Simulation summary

In experiments on Ti3O5 (C2/m), the refractive index is 2.32 (at 589 nm, greatest principal value).
Q: What does HSE06 give for gamma-Ti3O5?
A: The ion-clamped dielectric constant is 7.24, the refractive index is 2.69, the optical anisotropy Δn is 0.576, the normal-incidence reflectance below the band gap is 0.210 and the clamped-ion polarisability is 14.1 Å³ per formula unit.

Q: What does r2SCAN + SOC give for electrons in BaCuAs (space group P-6m2) (remark: The undoped crystal's own electrons and holes change the coefficient by 10 μV/K or more up to 10¹⁹ per cm³ at 300 K, up to 10²⁰ at 600 K and up to 10²¹ at 900 K, and the second set's often at heavier doping and lower temperature too. Those values, of which some even have their sign reversed, hang on the gap, and on giving electrons and holes the same relaxation time. r2SCAN usually makes a gap too narrow. HSE06 gives these bands a gap of 0.55 eV)?
A: The thermoelectric power (TEP) at 900 K with doping of 1e+18 per cubic centimetre is 84 μV K⁻¹, the thermoelectric power (TEP) at 900 K with doping of 1e+19 per cubic centimetre is 78 μV K⁻¹, the thermoelectric power (TEP) at 900 K with doping of 1e+20 per cubic centimetre is 0 μV K⁻¹ and the thermoelectric power (TEP) at 900 K with doping of 1e+21 per cubic centimetre is -223 μV K⁻¹.

Task: estimate the r2SCAN result for K2BeF4 (space group Pnma).
Answer: specific heat capacity at constant volume cV (T = 298 K) 0.870 kJ/(kg K)

Q: What does r2SCAN+U give for MnCr(PO4)2 (space group P21/m) (at 300 K)?
A: The ω at 50% κph accumulation is 68 cm⁻¹ and the ω at 90% κph accumulation is 164 cm⁻¹.

Task: estimate the r2SCAN result for Ca3GaN3 (space group P6_3/m, hexagonal) (at 300 K).
Answer: phonon frequency below which 50% of the heat is carried for a grain size of 100 nm 94 cm⁻¹ and phonon frequency below which 90% of the heat is carried for a grain size of 100 nm 235 cm⁻¹

Q: What does HSE06 + SOC give for p-type transport in Th2N2Te (space group I4/mmm, tetragonal)?
A: The peak relaxation-time-normalized power factor at room temperature with S at least 100 μV K⁻¹ in absolute value is 2.9 ×10¹⁰ W/(m K² s) and the peak relaxation-time-normalized power factor at 600 K with S at least 100 μV K⁻¹ in absolute value is 23 ×10¹⁰ W/(m K² s).

Q: What does r2SCAN+rVV10 give for PtGeO4 (space group C2/m) (at 600 K)?
A: The median mean free path Λ of thermal energy carriers is 45 nm, the thermal-conductivity-weighted median phonon group velocity is 4.0 km/s and the median lifetime of heat-carrying phonons is 12 ps.

Q: What does r2SCAN + SOC give for p-type transport in Mg2Ga2S5 (space group P-3m1, trigonal)?
A: The thermoelectric power (TEP) at 900 K with doping of 1e+18 per cubic centimetre is 746 μV K⁻¹, the thermoelectric power (TEP) at 900 K with doping of 1e+19 per cubic centimetre is 548 μV K⁻¹, the thermoelectric power (TEP) at 900 K with doping of 1e+20 per cubic centimetre is 350 μV K⁻¹ and the thermoelectric power (TEP) at 900 K with doping of 1e+21 per cubic centimetre is 155 μV K⁻¹.